Calculated properties

3R-silver indium oxide, uniaxial strain ε = -1.2% along [1-100] / PBEsol / lowest Γ-point phonon frequency excluding acoustic modes (imaginary reported as negative) 83.15 cm-1